Simulation summary

Within r²SCAN, Al [Fm-3m, no. 225] (under equibiaxial tensile strain in the (110) plane, relaxed along the normal) (remark: past the first instability in r2SCAN) is found to have an in-plane normal stress in the [001] direction at the highest stress (tensile positive, compressive negative) of 13.1 GPa, a tension-positive in-plane direct stress at right angles to [001] at the highest stress reached of 12.2 GPa, a minimum Al–Al distance at maximum stress among atoms that are neighbors in the unstrained crystal of 2.61 angstrom and a longest Al–Al bond length at peak stress (bonds as defined in the unstrained crystal) of 3.33 angstrom.
Ga2O3 [C2/m] (β-gallia-type structure, axes b < c < a, β = 104°, in uniaxial strain normal to (100), lateral lattice held) was studied in r²SCAN (remark: past the first instability in r2SCAN), where its in-plane normal stress in the [010] direction at the highest stress (tensile positive, compressive negative) equals 9.57 GPa, its tension-positive in-plane direct stress at right angles to [010] at the highest stress reached equals 9.13 GPa, its d_min(Ga–O) at peak stress (neighbor pairs of the unstrained lattice) equals 1.86 angstrom and its length of the longest original Ga–O bond at the stress maximum equals 2.28 angstrom.
Within r²SCAN, SiO2 [P3121] (α-quartz structure, in uniaxial strain normal to (11-20), lateral lattice held) is found to have an in-plane normal stress in the [1-100] direction at the highest stress (tensile positive, compressive negative) of 9.11 GPa, a tension-positive in-plane direct stress at right angles to [1-100] at the highest stress reached of 13.4 GPa, a d_min(Si–O) at peak stress (neighbor pairs of the unstrained lattice) of 1.66 angstrom and a length of the longest original Si–O bond at the stress maximum of 1.83 angstrom.
N4Si3 [P6_3/m, no. 176] (isostructural with β-Si3N4, uniaxial deformation normal to the (10-10) plane, Poisson contraction not allowed) was studied in r²SCAN, where its in-plane normal stress in the [0001] direction at the highest stress (tensile positive, compressive negative) equals 8.39 GPa, its tension-positive in-plane direct stress at right angles to [0001] at the highest stress reached equals 16.8 GPa, its d_min(Si–N) at peak stress (neighbor pairs of the unstrained lattice) equals 1.76 angstrom and its length of the longest original Si–N bond at the stress maximum equals 2.15 angstrom.